Simulation summary

Formula, Functional, Remark, "Reaction energy E_rxn, non-interacting separate adsorbates [eV]"
bond scission of adsorbed CH₃CHNHCH₃ that gives CH₃CNHCH₃* and H* on ruthenium (0001), optB88-vdW//rev-vdW-DF2, not checked against measurements, -0.24
the reaction AlCl3* → AlCl2* + Cl* on Mo(111), optB88-vdW//rev-vdW-DF2, this method puts whole depositions too far uphill, -0.19